With OFR2, we obtain for β-MoB2 an average DOS within approximately ±0.4 eV of the Fermi level of 0.298 states/eV per atom.